Sc2NbRh5B2 (P4/mbm) | DFT (r2SCAN) | maximum ρλ over the transport axes 49.7 ×10⁻¹⁶ Ω m²